{"formula": "Mg4Se3Te", "sg": "Cm, no. 8", "xc": "TASK", "effective mass of electrons [m₀]": 0.28}
{"formula": "BiSbOSe2", "sg": "Cmc2_1, no. 36", "xc": "DFT (LDA)", "remark": "doubtful: it relaxed to a cell whose proportions differ from the given one's by over 8%", "effective mass of electrons [m₀]": 0.21}
{"formula": "Ba3Hf2TiO9", "sg": "P-3m1, no. 164", "xc": "DFT-r2SCAN", "effective mass of electrons [m₀]": 0.77}
{"formula": "Rb3AgMg4Sb4", "sg": "I4mm, no. 107", "xc": "HISS", "effective mass of electrons [m₀]": 0.37}